Compound; Symmetry; Method; CBM effective mass [m₀]
monoclinic gallium niobate; No. 12; DFT (PBEsol); 1.72